DFT results

We ran HSE06 on hexagonal BaAuSn (P6_3/mmc) and found that its near-Fermi-level density of states (DOS, window half-width ≈ 0.2 eV) is 0.998 states/eV per atom.
We ran M11 on monoclinic Cd5Be3S7Te (Cm) and found that its calculated band gap Eg is 7.01 eV.
When trigonal Pb3Sn3S4Se2 (P3m1) (-2% [11-20] uniaxial strain) is calculated with r²SCAN (remark: doubtful: the cells may differ in a second way, such as a distortion that only some of them made, so their differences needn't come from the stated change), the unit-cell edge length a is 4.264 angstrom, the unit-cell parameter c is 20.84 angstrom, the crystal density is 6.546 g/cm^3, the ⟨dNN⟩ is 2.829 angstrom, the min. Pb–1NN distance is 2.856 angstrom and the largest Pb–ligand distance in the first coordination shell is 3.134 angstrom.
When orthorhombic V11Fe (Immm) is calculated with PET-OMat-S (machine-learned potential) (remark: without LO-TO splitting), the top zone-centre optical mode is 283 cm-1.
We ran PBEsol on Hf2S (P63/mmc) (-0.8% uniaxial strain along [1-100]) (remark: doubtful) and found that its near-Fermi-level density of states (DOS, window half-width ≈ 0.2 eV) is 0.463 states/eV per atom.
We ran PBEsol on monoclinic YLuC3N6 (Cm) and found that its median optical excitation energy is 6.552 eV.
We ran PBEsol on cubic Pb2FeSbO6 (Fm-3m) (remark: not the ground state) and found that its magnetic moment per atom is 0.50 Bohr magnetons per atom.
When monoclinic C28H20N2O2S2 (P2_1/c) (under 2 GPa pressure) is calculated with SOGGA, the calculated min. direct gap is 1.242 eV.
We ran r²SCAN on orthorhombic TaTiNb5Pd (Immm) and found that its near-Fermi-level density of states (DOS, window half-width ≈ 0.2 eV) is 1.259 states/eV per atom.
We ran PBEsol on Ba2SrY3Ag3Sn3 (Imm2) and found that its near-Fermi-level density of states (DOS, window half-width ≈ 0.4 eV) is 0.603 states/eV per atom.
When tetragonal LaCoGe (P4/nmm) is calculated with r²SCAN (remark: doubtful: it relaxed to a cell whose proportions differ from the given one's by over 8%), the ΔEf is -0.60 eV atom⁻¹.
When orthorhombic PbCd2STe2 (Imm2) ((001) biaxial strain, ε = +1.5%) is calculated with HSE06, the calculated min. direct gap is 1.881 eV, the total energy per atom referenced to zero strain is 1.316 meV per atom and the average in-plane stress (tensile positive) is 0.447 GPa.
When orthorhombic Nb2Mo5Co (Pmmm) is calculated with HSE06, the near-Fermi-level density of states (DOS, window half-width ≈ 0.2 eV) is 0.397 states/eV per atom, the DOS spin polarization near EF is 4.04 % and the largest on-site spin moment is 1.949 μ_B.
When tetragonal TaFe2Al (P4/mmm) (cell parameters taken from VFe2Al) is calculated with HSE06, the near-Fermi-level density of states (DOS, window half-width ≈ 0.2 eV) is 0.122 states/eV per atom.
When tetragonal Fe6InSb (P4/mmm) is calculated with HSE12s, the calculated band gap Eg is 0.00 eV.
When Ba4AsTe2Br (I4/mmm) (on the lattice of Ba4SbTe2Br) is calculated with PBEsol0, the calculated min. direct gap is 2.209 eV.